HSE06 ΔSCF on r²SCAN geometries predicts that the O atom (of those within 4 Å) whose 1s level changes most at an O vacancy holding one H (charge -1; with two electrons trapped on metals) in amorphous InGaZnO$_4$ quenched at 3 K/ps (remark: not checked against measurements; a learned potential made the glass; without the cell's charged background, about 0.2 eV higher per unit of positive charge; some sites may ionize in a larger cell; some sites include a lasting rearrangement of the glass; most sites are probably less stable than at charge +1) has an O 1s core-level shift (CLS) averaged over 19 sites and referenced to the mean O binding energy in the defect-free film of -0.38 eV, a shift in O 1s core-electron binding energy (ΔCEBE) from the O average of the film without defects, minimum of 19 sites of -1.24 eV and a ΔBE(O 1s) relative to the O mean in the defect-free film (max of 19 sites) of 0.41 eV.